{"compound": "OH-terminated α-cristobalite SiO2(101), 4.9 single SiOH/nm²", "system": "reaction O-Hf(NEt2)3* → O-HfH(NEt2)2* + EtN=CHMe (β-hydride elimination; following O-H* + Hf(NEt2)4 → O-Hf(NEt2)3* + HNEt2; the grafted Hf is bonded to one O and one OH of the surface), 1.63 nm² slab cell", "method": "transition-state theory on RPBE//r2SCAN+rVV10", "remark": "not checked against measurements; the products lie above the transition state", "base-10 logarithm of the barrier-crossing rate constant in s⁻¹ at 100 °C": -7.6, "base-10 logarithm of the barrier-crossing rate constant in s⁻¹ at 200 °C": -3.3, "base-10 logarithm of the barrier-crossing rate constant in s⁻¹ at 300 °C": -0.5, "base-10 logarithm of the barrier-crossing rate constant in s⁻¹ at 400 °C": 1.4}
{"compound": "(111) surface of silicon with one H atop every top-layer Si atom", "system": "etch step (*Si)GeBr3 → *SiBr + GeBr2(g) (GeBr2 leaving), lateral cell area of 1.15 nm²", "method": "transition-state theory on r2SCAN+rVV10", "remark": "this method missed its lab check on barriers", "log10 of the first-order rate constant k (s⁻¹) for crossing the barrier at 25 °C": -5.4, "log10 of the first-order rate constant k (s⁻¹) for crossing the barrier at 250 °C": 2.4, "log10 of the first-order rate constant k (s⁻¹) for crossing the barrier at 600 °C": 6.6}
{"compound": "Ge-terminated Si(001)-(2×1), clean apart from the reaction site, with Ge as the top atomic layer", "system": "reaction SiH2Cl* → SiH2* + Cl* (decomposition of an adsorbed fragment; the group's Cl moves to a surface Ge atom that is three or more bonds from its site, and its Si atom bonds to a surface Ge atom that is two bonds from its site) at the two atoms of one dimer (Ge-SiH2Cl and Ge-Cl), 2.36 nm² slab cell", "method": "transition-state theory on HSE06-D3(BJ)//r2SCAN+rVV10", "remark": "r2SCAN+rVV10 missed its lab check on barriers; a state with two lone dangling bonds may have a lower, spin-polarized form", "base-10 logarithm of the barrier-crossing rate constant in s⁻¹ at 400 °C": 5.1, "base-10 logarithm of the barrier-crossing rate constant in s⁻¹ at 600 °C": 6.7, "base-10 logarithm of the barrier-crossing rate constant in s⁻¹ at 800 °C": 7.6, "base-10 logarithm of the barrier-crossing rate constant in s⁻¹ at 1000 °C": 8.3}
{"compound": "(0001)-oriented β-Si3N4 capped with F and NH at respective areal densities of 6.0 and 6.0 per nm²", "system": "etch step (*N)2(*NH)SiF + HF(g) + H2O(g) → (*N)2SiF2···*NH2 + H2O(g) (HF adding across the Si-N back bond (to *NH), with H2O as the proton's relay), periodic slab with a lateral area of 1.50 nm²", "method": "transition-state theory on HSE06-D3(BJ)//r2SCAN+rVV10 with a CCSD(T) cluster correction", "remark": "r2SCAN+rVV10 missed its lab check on barriers", "log10 of the elementary-step rate constant in s⁻¹ from the adsorbed state at T = 25 °C": -15.6, "log10 of the elementary-step rate constant in s⁻¹ from the adsorbed state at T = 250 °C": -4.8, "log10 of the elementary-step rate constant in s⁻¹ from the adsorbed state at T = 600 °C": 0.9}